Simulation summary

Compound  Space group  Case  Method  Calculated band-gap energy [eV]
Ti2Mo8AlNi  P-1  -  HISS  0.00
tetragonal Na2TcFCl5  No. 107  -  r2SCAN+SOC  0.00
trigonal Au5Ag4Bi  No. 156  with the lattice vectors of Au5In4Bi  HSE06  0.00
trigonal TaW2S4Se2  No. 156  under biaxial strain of +0.75% in the (0001) plane  HSE06+D3(BJ)  0.00
rhombohedral CdB2GeO6  No. 148  -  LDA  3.41
PdRu6Sn4  P3m1  -  PBEsol+DMFT  0.00
monoclinic Ga4Se3S  No. 8  [010], [100] shear strain component = +1.5%  rev-vdW-DF2  0.84
triclinic Ag2CdSiSTe3  No. 1  ordered P1 structure with 50% unlike-atom pairs  HSE06  1.01